Simulation summary

Q: What does DFT-r2SCAN give for Ni5ScP2 (space group Immm)?
A: The ΔEf is -0.71 eV atom⁻¹.

Q: What does DFT-r2SCAN give for Cr3S4-type FeTi2S4 (space group C2/m)?
A: The ΔEf is -1.33 eV atom⁻¹.

Task: estimate the r²SCAN+rVV10 result for GaCuGeS4 (space group I-4).
Answer: ΔEf -0.58 eV atom⁻¹

Q: What does DFT-r2SCAN give for Lu2Co2I (space group P63/mmc)?
A: The ΔEf is -0.55 eV atom⁻¹.